1. β-Ga2O3 (C2/m), Se on O's site, threefold (two octahedral Ga neighbors) O site, neutral: GGA-PBEsol shortest Se–Ga interatomic distance 2.28 angstrom, radial force constant of the shortest Se–Ga pair 10.5 eV/Å², d(Se–Ga) for the 2nd–3rd nearest Ga atoms 2.36 angstrom, bond-stretching force constant between selenium and each of its 2nd to 3rd closest gallium atoms 8.0 eV/Å²
2. zincblende GaAs, Se(As), charge +1: r²SCAN distance between Se and its 4 nearest Ga neighbours 2.57 angstrom, Se–Ga bond-stretching force constant (4 nearest Ga neighbours) 2.7 eV/Å²